Simulation summary

When the (110) face of Ti₆Ga₂C (titanium gallium carbide) (space group No. 225) (top layer half a layer of Ti, then Ti₂Ga₂C) is calculated with DFT-r2SCAN, the work function φ is 3.64 eV. We ran DFT-r2SCAN on the (0001) surface of TmPtP (space group P-6m2) (ending in half a plane of Tm over PtP) and found that its shift of the outer Tm atoms toward the vacuum, relative to the slab midplane is -0.43 Å. We ran DFT-r2SCAN on the (100) surface of TeO2 (space group C2) (ending in O over Te, from the bulk band edges) and found that its ionization potential is 6.53 eV. When a neutral Sr monovacancy in ordered Sr₀.₅Ca₀.₅O (space group No. 166) (Sr-rich limit) is calculated with DFT-r2SCAN, the ΔE_f is 8.05 eV. When Se substituting for Br in IrTe₆Br₃ (space group No. 167) is calculated with r²SCAN+rVV10 with HSE06 band edges (remark: further charges may be stable), the acceptor ionization energy (-/0) is 0.55 eV and the E_CBM - E(-/0) is 1.11 eV. When the (110) face of MgCo₂Si (magnesium cobalt silicide) (space group No. 123) (top layer MgCo₂Si, then MgCo₂Si) is calculated with DFT-r2SCAN, the work function φ is 4.36 eV. We ran r²SCAN+rVV10 on the (100) face of La-Ni-Bi compound La₂NiBi (space group No. 62) (top layer Bi, then La and Ni) and found that its E_surf is 1.09 J m-2. When ZnPtF6 (space group R-3) is calculated with DFT-r2SCAN, the theoretical direct band gap with SOC is 2.60 eV.